Q: What does DD-PBE0 on HSE06 geometries give for La-site Zn in hexagonal La2O3 in #164 (charge +2, spin 3/2, about C3v symmetry, nucleus: O with 1 Zn at 2.00 Å and 3 La at 2.43 to 2.61 Å, 3.13 Å from the atom with the most spin, mean of 3 alike) (remark: a lower, rearranged state exists; the ground state is unsure)?
A: The isotropic ¹⁷O hyperfine constant A_iso is -2.19 MHz, the electron–nuclear dipolar coupling constant T for ¹⁷O (A∥ = A_iso + 2T) is -2.12 MHz, the ¹⁷O quadrupole coupling constant is -2.74 MHz and the Voronoi spin population of the atom is 0.061 electrons.

Q: What does RPBE//rev-vdW-DF2 give for the reaction C2H4* → 2 CH2* on Rh(100)?
A: The intrinsic activation energy of the surface step, from the adsorbed reactant is 1.29 eV and the transition-state energy referenced to the vapour-phase reactant is 0.63 eV.

Task: estimate the hybrid DFT (HSE06) result for O-site F in tetragonal ZrSiO4 in #141 (charge 0, spin 1/2, about Cs symmetry, nucleus: O with 1 Si at 1.63 Å and 2 Zr at 2.20 to 2.26 Å, 2.26 Å from the atom with the most spin) (remark: this charge is never the stable one).
Answer: isotropic ¹⁷O hyperfine constant A_iso 6.10 MHz, electron–nuclear dipolar coupling constant T for ¹⁷O (A∥ = A_iso + 2T) -0.65 MHz, Voronoi spin population of the atom 0.028 electrons, atomic s spin population ρ_s (PAW sphere) -0.001 electrons and net p-electron spin within the atom's projector augmented-wave sphere -0.006 electrons

Q: What does PBEsol on HSE06 geometries give for O-site F neighboring O-site F in α-quartz GeO2 in #152 (charge -1, spin 1/2, about C1 symmetry, nucleus: F with 1 Ge at 1.83 Å, part of the defect, 1.83 Å from the atom with the most spin) (remark: this charge is never the stable one; in a test radical the isotropic part was over 25% off the all-electron value)?
A: The ¹⁹F isotropic hfc constant is -24.8 MHz and the anisotropic ¹⁹F hyperfine constant b (A∥ = a + 2b) is 23.0 MHz.

Task: estimate the ωB97X-D3(BJ) result for the gas-phase reaction MoH2Cp2 + SiCl(OSiH3)3 → MoHCp2Cl + SiH(OSiH3)3 (second reactant: a molecular model of a chloride; surface modeled: silica).
Answer: entropy of activation at 298 K and 1 bar (singlet pathway, from separated reactants) -213.3 J/(mol K) and zero-point energy of the singlet transition state relative to the separated reactants 7.5 kJ/mol

Task: estimate the r2SCAN ΔSCF on r2SCAN+rVV10 geometries result for a surface Ta atom (bonded to H and 5 N; 0.6 Å below the adsorbate-free surface's top heavy atom; one of 3 alike) beside intact adsorbed Si2H6 on distorted cubic TaN(100) without adsorbates (surface coverage 0.65 nm⁻²) (remark: its lab check passed, but had no case like this; the thin slab distorts; the surface is metastable, as it has a lower form; the slab is probably too thin, so it may be 0.4 eV off; its calibration, in a metal, may not carry over; at best metastable, as a reacted form is lower).
Answer: Ta 4f7/2 BE (vs. E_F, one-point calibration to experiment) 23.79 eV

Q: What does DD-PBE0 give for a substitutional chlorine impurity (Cl_O) in amorphous In2O3 (O site originally coordinated by four In atoms at 2.06, 2.13, 2.21 and 2.44 Å) (remark: a learned potential made the glass; not checked against measurements; one site in one model)?
A: The Fermi level, counted upwards from the conduction band minimum, at which the ion takes two electrons and parts into a neutral O vacancy and a distant ion (charge +1) is 0.51 eV.

Task: estimate the detailed balance with unit sticking on optB88-vdW//rev-vdW-DF2 result for Ni(EtCp)2 adsorbed on Ni/Si-terminated NiSi(010) (axes b < a < c) (remark: the same calculation in rev-vdW-DF2 missed its lab check on binding energies).
Answer: log10(k_d/s⁻¹) for desorption at 200 °C -4.7, log10(k_d/s⁻¹) for desorption at 300 °C -0.3 and log10(k_d/s⁻¹) for desorption at 400 °C 2.8

Task: estimate the DFT (r2SCAN) result for ZrAl3 in I4/mmm (D023 structure, in tension along [100], other stresses relaxed).
Answer: effective elastic modulus of the slowest sound wave at tensile strain ε = 10% 30.1 GPa

Task: estimate the DFT (r2SCAN) result for N-site C neighboring Si-site B in β-Si3N4 in #176 (3-fold Si-coordinated N site, mean distance 1.73 Å, total magnetic moment 0 μB for q = +2 and 1 μB for q = +1) (remark: one charge would lose its carrier to a band; this method missed its lab check).
Answer: transition level ε(+/2+) measured from the VBM -0.53 eV and transition level ε(+/2+) measured down from the CBM 5.52 eV

Q: What does r2SCAN ΔSCF on r2SCAN+rVV10 geometries give for an O atom (bonded to C) of intact adsorbed CO2 on adsorbate-free (100) surface of Si0.5Ge0.5 with p(2×2)-ordered tilted dimers (surface coverage 0.82 nm⁻²) (remark: one random arrangement of the alloy; less sure, as electrons probably drifted into a level that the hole pulls down)?
A: The O 1s binding energy (referenced to the vacuum level of the adsorbate-free surface, calibrated to one measured line) is 536.08 eV.

Q: What does harmonic transition-state theory on RPBE//rev-vdW-DF2 give for cleavage of chlorine from surface-bound AlH3Cl, with AlH3 and Cl both staying adsorbed, on Ni2Al3(10-11) terminated by aluminum?
A: The log10(k_f/s⁻¹) at 200 °C is 8.1, the log10(k_f/s⁻¹) at 300 °C is 8.9, the log10(k_f/s⁻¹) at 400 °C is 9.4 and the common logarithm of the rate constant of the back reaction in s⁻¹ per site, at 300 °C and unit coverages is 7.7.

Task: estimate the LAK with a full core hole on r2SCAN geometries result for an O atom (neighbours Ga at 1.85 Å (which has 5 O), Ga at 1.87 Å (5 O), In at 2.11 Å (6 O)) in amorphous In-Ga-Zn oxide (In:Ga:Zn = 1:2:1) (defect-free, quenched sample 7, 1 eV broadening, energy scale calibrated to ZnO's measured peak) (remark: not checked against measurements; a learned potential made the glass).
Answer: O K-edge XANES peak height (absolute cross section, peak 1 of 3) 0.96 Mb, σ_peak (O K-edge, 2nd of 3 peaks) 0.92 Mb and σ_abs at the 3rd of 3 O K-edge peaks 0.66 Mb

Q: What does HSE06 on r2SCAN geometries give for an O atom (bonded to 1 Ga and 3 Zn; to 1 Ga and 2 Zn without the defect; 2.46 Å from the defect) at interstitial H (charge -1; as H on metal; nearest metals Zn at 1.7 Å, Ga at 1.7 Å, Zn at 2.5 Å, Zn at 2.9 Å and Zn at 3.1 Å) in amorphous In-Ga-Zn-O (In:Ga:Zn = 1:3:6) (remark: such values missed their lab check; a learned potential made the glass; usually not the lowest form at this charge)?
A: The ¹⁷O quadrupole coupling constant (C_Q) is 3.04 MHz.

Q: What does PBEsol on HSE06 geometries give for an O-site vacancy neighboring Mg-site Li in MgO (charge 0, spin 1/2, about C4v symmetry, nucleus: Mg with 5 O at 2.03 to 2.09 Å, with the most spin)?
A: The ²⁵Mg quadrupolar coupling constant C_Q is 5.04 MHz and the Voronoi spin population of the atom is 0.145 electrons.

Task: estimate the r2SCAN+rVV10 result for 2D α-In2Se3-like AlInSSe2 with the bottom-to-top atomic sequence Se-Al-S-In-Se (opposite-polarity state, independently optimized lattice, zero at the polar form with the fourfold cation beneath) (remark: not checked against measurements).
Answer: relative energy with respect to the polar structure 336.40 meV per 5-atom cell